DFT results

Within rev-vdW-DF2//r2SCAN+rVV10, the reaction Ru(chd)(CO)3 → Ru(chd)(CO)2* + CO (Ru(chd)(CO)3 = tricarbonyl(1,3-cyclohexadiene)ruthenium) at a full inhibitor layer of (dimethylamino)trimethylsilane (bound by SiMe3(NMe2) + H* → SiC3H9* + C2H7N; 2.8 per nm²) on a-SiO2 with a surface OH coverage of 4.1 per nm² (1.45 nm² cell) (remark: not checked against measurements; a product has no bond to the surface, and might desorb; one patch of a glass that a learned potential made; the slab has a lower form) is found to have a reaction energy (from the separated reactants to the separated products) of 1.67 eV.